Calculated properties

At the r2SCAN meta-GGA level, a pair made of a missing oxygen atom and oxygen-site carbon in alpha-alumina (total magnetic moment 1 μB for q = -1 and 0 μB for q = -2, metastable configuration at q = -2) (remark: such energies were too low in their lab check) shows a vertical luminescence energy for conduction-band electron capture, initial defect charge -1 of 1.04 eV, a vertical photoionization energy for electron emission from charge state -2 of 3.60 eV, a vertical transition energy for radiative hole capture, initial charge state -2 of 3.55 eV and a vertical optical transition energy for hole ionization at q = -1 of 6.11 eV. At the DD-r2SCAN level, Ti on Hf's site next to interstitial H in monoclinic HfO2 in P21/c (net spin 0 μB at charge -1 and 1 μB at charge -2, in a metastable form at charge -1) (remark: one charge is never the lowest (negative U); the pair isn't bound at some charges; the host also self-traps holes; such values missed their lab check) shows a vertical transition energy for radiative hole capture, initial charge state -2 of 3.15 eV and a vertical optical transition energy for hole ionization at q = -1 of 5.35 eV. At the HSE06 hybrid DFT level, a pair made of a substitutional sulfur dopant and a substitutional germanium dopant in diamond cubic silicon in #227 (total magnetization (μB): 0 for q = +2, 1 for q = +1) (remark: such energies were too low in their lab check) shows a vertical luminescence energy for conduction-band electron capture, initial defect charge +2 of 0.56 eV, a vertical photoionization energy for electron emission from charge state +1 of 0.78 eV, a vertical transition energy for radiative hole capture, initial charge state +1 of 0.36 eV and a vertical optical transition energy for hole ionization at q = +2 of 0.58 eV. According to HISS, a pair made of interstitial gallium and nitrogen-site phosphorus in wurtzite gallium nitride in #186 (total magnetic moment 0 μB for q = +3 and 1 μB for q = +2, metastable configuration at q = +3) (remark: one charge is never the lowest (negative U); such values missed their lab check) has a vertical luminescence energy for conduction-band electron capture, initial defect charge +3 of 1.04 eV, a vertical photoionization energy for electron emission from charge state +2 of 2.84 eV, a vertical transition energy for radiative hole capture, initial charge state +2 of 1.22 eV and a vertical optical transition energy for hole ionization at q = +3 of 3.01 eV. At the r2SCAN meta-GGA level, a vacancy of Si next to interstitial H in α-quartz SiO2 in P3221 (net spin 1 μB at charge 0 and 0 μB at charge -1, in a metastable form at charge 0 and -1) (remark: such energies were too low in their lab check) shows a vertical luminescence energy for conduction-band electron capture, initial defect charge 0 of 3.11 eV, a vertical photoionization energy for electron emission from charge state -1 of 5.72 eV, a vertical transition energy for radiative hole capture, initial charge state -1 of 0.88 eV and a vertical optical transition energy for hole ionization at q = 0 of 3.49 eV.